Calculated properties

## Nb2CuCS2 [P3m1], (11-20) surface, 10.0 Å film
PBEsol results
surface energy per unit area: 1.59 J/m^2

## Ti4In2C [I41/amd], (001) surface, 6.4 Å film
LDA results
remark: doubtful: it includes the strain energy of another functional's geometry
surface energy per unit area: 1.35 J/m^2

## hexagonal HfAuIn [P-6m2, hexagonal], (11-20) surface plane, t_film = 7.0 Å
BEEF-vdW results
remark: doubtful: it includes the strain energy of another functional's geometry
surface energy per unit area: 1.16 J/m^2

## monoclinic Zr2IrP [P2_1/m, monoclinic], (010) surface plane, t_film = 5.7 Å
SG4 results
remark: doubtful: it includes the strain energy of another functional's geometry
surface energy per unit area: 2.12 J/m^2